When orthorhombic VAgKF$_{7}$ [Imma] is calculated with a test of r²SCAN+U's magnetic order (no splitting calculated), the mean altermagnetic splitting in HSE06 is 0.000 eV.

We ran r²SCAN+rVV10 on layered antiperovskite Na$_{4}$OI$_{2}$ and found that its density is 3.58 g/cm³, its energy above competing phases is -6 meV/atom and its cohesive energy is 2.93 eV/atom.

When tetragonal Ga$_{9}$Ir$_{2}$Np$_{3}$ [I4/mmm] is calculated with DFT-r2SCAN, the largest atomic moment is 3.73 μB, the magnetisation is 0.00 T, the size of the spin polarisation at Fermi level is 0.0 % and the lead of parallel spins over the best other order is -7 meV per magnetic atom.

We ran r²SCAN+rVV10 on trigonal Ta$_{5}$Ti$_{4}$C$_{8}$F$_{2}$ [P$\bar{3}$m1] and found that its net moment is 0.00 μB per atom.

We ran DFT-PBE on cubic Pd$_{2}$MgGd [Fm$\bar{3}$m] and found that its shear modulus is 19 GPa and its Young's modulus is 52 GPa.

When monoclinic PaLuSe$_{4}$ [P2/c] is calculated with DFT-HSE06, the calculated least direct gap is 2.24 eV.

Measurements on SiC (4-layer polytype, P63mc) find a density of 3.2 g/cm³ (ceramic, sintered, mixed 4H/6H, powder with 1.69 wt% O). Measurements on SiC (β, F-43m) find a cohesive energy of 6.5 eV per atom. When 8H-silicon carbide is calculated with DFT-PBE, the density is 3.17 g/cm³ and the cohesive energy is 6.41 eV/atom.

When monoclinic Fe$_{3}$K$_{3}$Cl$_{13}$ [P2] is calculated with r²SCAN+rVV10, the volume is 27.7 Å³ per atom.

When NaCl-type calcium selenide is calculated with HSEsol, the net moment is 0.00 μB per atom.

We ran r²SCAN+rVV10 on monoclinic CdAs [P2$_{1}$/c] and found that its calculated band gap is 0.00 eV.

We ran DFT-HSE06 on hexagonal beryllium fluoride (BeF$_{2}$) [P6$_{1}$] and found that its calculated band gap is 10.38 eV.

When orthorhombic Na$_{2}$Rb$_{3}$H$_{5}$ [Immm] is calculated with DFT-r2SCAN, the energy of formation is -0.24 eV per atom.